First-principles data

Crystal; Symmetry; System; Method; Result; measured
Au3Cu2; #139; (110) face, film thickness 4.0 Å; HSE; calculated electronic band gap 0.0 eV; -
EuCd2Sb2; #164; (10-11) face, film thickness 10.7 Å; PBEsol+SOC; surface energy γ 0.4 J/m^2; -
TaW3S4Se4; #44; neutral Se-on-S antisite (next to 1 Ta and 2 W), 24 atoms per supercell; rev-vdW-DF2; average DOS within approximately ±0.4 eV of the Fermi level 0.279 states/eV per atom; -
hexagonal C40 titanium disilicide; -; (11-20) face, film thickness 8.6 Å; GGA-PBEsol; WF 4.1 eV; TiSi2 (Fddd): work function 3.95 eV
CoGa2; Fm-3m; -; SCAN; average DOS within approximately ±0.4 eV of the Fermi level 0.606 states/eV per atom; -
PrZnSbO; #129; (101) face, film thickness 3.7 Å; PBEsol+SOC; WF 3.4 eV; -
Sc4GaC2Bi; #187; -; r2SCAN+D3(BJ); heat of formation -0.8 eV per atom; -
lithium tantalate (LiTaO3); #63; substitutional F on the O site (next to 2 Li and 1 Ta), on 1 of 18 sublattice sites; GGA-PBEsol; substitutional energy 1.2 eV; -